First-principles data

Calculations on the Σ3 (110) twist grain boundary in fcc Al with DFT (PBEsol) (remark: not checked against measurements; the cut leaves faces that lie above the crystal's plain ones) yield a work of separation of 1.91 J/m².
With DFT (PBEsol), we obtain for (101̄3)[12̄10] symmetric tilt grain boundary in hcp Hf (remark: not checked against measurements) a work of separation of 3.77 J/m².
With DFT (r2SCAN), we obtain for the Σ51 [11̄0](551) symmetrical tilt grain boundary in face-centered cubic silver (remark: not checked against measurements) a work of separation of 1.67 J/m².
With RPBE, we obtain for the Cu-Cu contact between fcc (111) faces with interfacial F at 3 at/nm² (listed from the bottom up, close-packed rows parallel, the two leads aligned) (remark: the same calculation in r2SCAN missed its lab check; an idealized interface; the parted faces rebuild) a work of separation (at the weakest cut) of 1.50 J/m².
Calculations on the Σ9 (111)/(-1-15)[1-10] asymmetric tilt grain boundary in CsCl-type RuAl with DFT (r2SCAN) (remark: not checked against measurements) yield a work of separation of 3.76 J/m².
Calculations on the Σ21 (111) twist grain boundary in fcc Ir with DFT (r2SCAN) (remark: not checked against measurements) yield a work of separation of 4.18 J/m².
Calculations on the B20 CoSi(001)/Cl/B20 CoSi(001) junction with 7.8 Cl atoms/nm² (listed from the bottom up, close-packed rows parallel) with DFT (r2SCAN) (remark: this method missed its lab check; an idealized interface) yield a work of separation (at the weakest cut) of 0.25 J/m².
Calculations on the (112̄1) twin interface in TaN (WC type) with DFT (r2SCAN) (remark: not checked against measurements) yield a work of separation of 4.79 J/m².
With DFT (r2SCAN), we obtain for the Si-terminated fluorite CoSi2(111) / 8.2 C atoms per nm² / Si-terminated fluorite CoSi2(111) junction (listed from the bottom up, close-packed rows parallel, the two leads aligned) (remark: this method missed its lab check; an idealized interface) a work of separation (at the weakest cut) of 2.79 J/m².
Calculations on the Σ59 (3 3 10)[1-10] symmetric tilt grain boundary in bcc Nb with DFT (PBEsol) (remark: not checked against measurements; may depend on the cell's size) yield a work of separation of 4.06 J/m².
With DFT (PBEsol), we obtain for the Σ11 (113)[1-10] symmetric tilt grain boundary in diamond-cubic Si (remark: not checked against measurements) a work of separation of 2.60 J/m².
With RPBE, we obtain for the Σ81 (778)[1-10] symmetric tilt grain boundary in bcc Ta (remark: not checked against measurements; a lower structure may exist; may depend on the cell's size) a work of separation of 3.95 J/m².
Calculations on the (2̄21) twin plane in monoclinic HfO₂ with hybrid DFT (HSE06) (remark: not checked against measurements; may depend on the cell's size) yield a work of separation of 1.38 J/m².
Calculations on the bcc Mo(110) / 7.2 N atoms per nm² / hcp Ru(0001) junction (listed from the bottom up, matched at 14:15 surface cells, strained by up to 1.4%, each crystal's close-packed rows turned from the last one's by 11°) with DFT (r2SCAN) (remark: this method missed its lab check; an idealized interface; the parted faces rebuild) yield a work of separation (at the weakest cut) of 3.85 J/m².
Calculations on the Rh-Rh contact between fcc (111) faces with interfacial F at 12.4 at/nm² (listed from the bottom up, close-packed rows parallel, the two leads twinned) with DFT (r2SCAN) (remark: this method missed its lab check; an idealized interface; it has moments that may be an artifact) yield a work of separation (at the weakest cut) of 1.45 J/m².
With DFT (r2SCAN), we obtain for the Mo-Mo contact between bcc (110) faces with interfacial H at 7.1 at/nm² (listed from the bottom up, close-packed rows parallel) (remark: this method missed its lab check; an idealized interface) a work of separation (at the weakest cut) of 4.51 J/m².
With DFT (r2SCAN), we obtain for the Σ5 (210)[001] symmetric tilt grain boundary in C11b WSi2 (remark: not checked against measurements) a work of separation of 3.49 J/m².
Calculations on a contact between two (111) faces of Al₃Sc in the L12 structure with 3.5 oxygen atoms per square nanometer in between (listed from the bottom up, close-packed rows parallel, the two leads aligned) with DFT (r2SCAN) (remark: this method missed its lab check; an idealized interface) yield a work of separation (at the weakest cut) of 2.00 J/m².
Calculations on the (30-32)[1-210] symmetric tilt grain boundary in hcp Ru with DFT (r2SCAN) (remark: not checked against measurements) yield a work of separation of 5.00 J/m².
With DFT (PBEsol), we obtain for the (211) twin boundary in MnP-type NiSi (remark: not checked against measurements) a work of separation of 3.38 J/m².
Calculations on (303̄4)[12̄10] symmetric tilt grain boundary in hcp Os with DFT (r2SCAN) (remark: not checked against measurements) yield a work of separation of 5.48 J/m².
With DFT (r2SCAN), we obtain for the Σ77 (645)[11-2] symmetric tilt grain boundary in bcc W (remark: not checked against measurements) a work of separation of 5.13 J/m².
Calculations on the (213̄3) twin interface in MoP (WC type) with DFT (r2SCAN) (remark: not checked against measurements) yield a work of separation of 2.75 J/m².
With DFT (r2SCAN), we obtain for the Σ3 (441)/(225)[1-10] asymmetric tilt grain boundary in CsCl-type RhAl (remark: not checked against measurements) a work of separation of 3.06 J/m².